crystal & symmetry & system & observed & functional & remark & result \\
\hline
monoclinic Pb₂Tc₃O₈ & P2/m, #10 & (201̄) surface plane & - & r2SCAN meta-GGA & - & specific surface energy 0.93 J m-2 \\
hexagonal MnIrSi & P6̄2m, #189 & - & - & r2SCAN meta-GGA & - & V/N 14.0 A^3/atom \\
monoclinic BiSeO₂ & Pc, #7 & - & - & r2SCAN+rVV10 & - & crystal density 7.33 g/cc; E_hull (compound itself excluded from the hull) 20 meV atom⁻¹; cohesive energy (E_coh) 3.79 eV/atom \\
tetragonal Cs₂HgO₂ & I4/mmm, #139 & - & - & r2SCAN meta-GGA & - & crystal density 5.83 g/cc; E_hull (compound itself excluded from the hull) -238 meV atom⁻¹; cohesive energy (E_coh) 2.66 eV/atom \\
hexagonal Si(SeO₃)₂ & P6₃mc, #186 & (112̄0) surface plane & - & r2SCAN meta-GGA & - & specific surface energy 0.30 J m-2 \\
monoclinic magnesium dimolybdate & C2, #5 & - & - & AFQMC on cohesion (against r2SCAN) & - & AFQMC correction to the cohesive energy -0.03 eV/atom \\
YCu3Ru4O12 & Im-3 & - & - & r2SCAN+U & - & crystal density 7.02 g/cc; E_hull (compound itself excluded from the hull) 58 meV atom⁻¹; N(E_F) 0.28 per eV per atom \\
triclinic CoNiIr₃In₂ & P1, #1 & - & - & r2SCAN meta-GGA & - & V/N 16.4 A^3/atom \\
monoclinic Au₄MoTe₄ & P2₁, #4 & - & - & r2SCAN+rVV10 & - & V/N 27.5 A^3/atom \\
monoclinic ordered ZnGa₀.₅Al₀.₅SbSe & P2₁, #4 & light: sun, lifetime: 1, gap: HSE06, bands: semilocal & - & AMSET (on r2SCAN's bands) & - & electron mobility (μ_e) of the cell's absorber 523.8 cm²/Vs; hole mobility (μ_h) of the cell's absorber 84.2 cm²/Vs \\
rhombohedral lithium hexafluoroarsenate(V) & R3̄, #148 & - & - & r2SCAN+rVV10 & - & G-modulus 25 GPa; Young's modulus E 59 GPa \\
monoclinic Y₃O₄ & P2₁/c, #14 & - & - & r2SCAN meta-GGA & - & crystal density 4.82 g/cc; E_hull (compound itself excluded from the hull) 50 meV atom⁻¹; cohesive energy (E_coh) 7.03 eV/atom \\
monoclinic Ca₃CSe & Cm, #8 & - & - & PET-MAD, harmonic, on a structure that the potential relaxed and DFT didn't & - & lowest Γ-point optical phonon frequency from a machine-learned potential (negative if imaginary) -2 cm^-1; highest zone-centre mode wavenumber from an ML force field neglecting LO/TO splitting 1737 cm^-1; lowest phonon frequency at cell-doubling wavevectors from a machine-learning potential (negative if imaginary) -3 cm^-1; MLIP maximum phonon frequency 1737 cm^-1 \\
trigonal CaFe₈In₄V₂O₂₄ & P3̄m1, #164 & - & - & r2SCAN+U & - & B_0 159 GPa \\
Ti4O4N & I4/m & - & - & r2SCAN meta-GGA & - & crystal density 4.92 g/cc; E_hull (compound itself excluded from the hull) 50 meV atom⁻¹; cohesive energy (E_coh) 6.64 eV/atom; N(E_F) 0.25 per eV per atom \\
trigonal ordered CrSn₀.₅Ge₀.₅ & P3̄m1, #164 & - & - & r2SCAN meta-GGA & - & site magnetic moment (max.) 3.04 Bohr magnetons; spontaneous magnetization 0.00 T; Fermi-level spin polarization magnitude 0.00 % \\
orthorhombic ordered RhAs₀.₈P₀.₂ & Pnma, #62 & - & - & r2SCAN+rVV10 & - & crystal density 9.24 g/cc; E_hull (compound itself excluded from the hull) 80 meV atom⁻¹; cohesive energy (E_coh) 5.06 eV/atom; N(E_F) 0.41 per eV per atom \\
beta-Ga2O3 & C2/m & no spin & Ga2O3 (C2/m): formation enthalpy = -2.254 eV/atom (298 K) & r2SCAN meta-GGA & - & E_form -2.09 eV/atom \\
Hf3Te5 & P-1 & - & - & r2SCAN+rVV10 & - & V/N 28.7 A^3/atom \\
tetragonal Ta₂Mo₂C₃ & I4/mmm, #139 & - & - & r2SCAN meta-GGA & - & magnetic moment 0.00 μB/atom \\
orthorhombic W₆Ge & Cmcm, #63 & - & - & r2SCAN meta-GGA & - & V/N 16.3 A^3/atom \\
rhombohedral CaMo₃P & R3m, #160 & - & - & r2SCAN meta-GGA & - & E_form -0.31 eV/atom \\
ScW2Ge & Pmma & - & - & r2SCAN meta-GGA & - & E_form -0.35 eV/atom \\
cubic Ti₃Mn₃N & Fd3̄m, #227 & - & - & r2SCAN meta-GGA & - & E_form -0.66 eV/atom \\
triclinic In₂Sn₃Si₂ & P1, #1 & - & - & r2SCAN meta-GGA & - & V/N 28.8 A^3/atom \\
trigonal SrTiIrO₆ & P312, #149 & - & - & HSE06 hybrid DFT & - & theoretical minimum direct band gap 2.13 eV \\
alpha-bismuth tetratitanate & - & - & density = 6.1 g/cm³ (single crystal, pycnometric) & r2SCAN+U+rVV10 & - & crystal density 6.29 g/cc \\
monoclinic Sr₂In₃N₂ & C2/m, #12 & - & - & r2SCAN meta-GGA & - & V/N 21.4 A^3/atom \\
trigonal CuPtCr₃Te₄ & P3m1, #156 & - & - & r2SCAN meta-GGA & - & V/N 24.4 A^3/atom \\
Sr3MnTc2O9 & C2/c & - & - & r2SCAN+U & - & B_0 169 GPa \\
BaZnSb2Te5 & Cmcm & (001) surface & - & r2SCAN meta-GGA & - & specific surface energy 0.28 J m-2 \\
tetragonal MnCoGa₄ & P4/mmm, #123 & - & - & r2SCAN meta-GGA & the magnetic order is undecided & magnetic moment 0.00 μB/atom \\